DFT results

crystal  space group  system  theory  result
Cr2IrAu5  I4/mmm, No. 139  -  PBEsol  heat of formation 0.17 eV per atom
nickel germanate (Ni2GeO4)  Fd-3m, No. 227  at 4 GPa  PBEsol  atomic volume 9.7 A^3/atom
beta-CoGa  -  -1% uniaxial strain along [001]  LAK  calculated energy gap 0.00 eV
K4H3F  I4/mmm, No. 139  -  HSE06  calculated energy gap 4.77 eV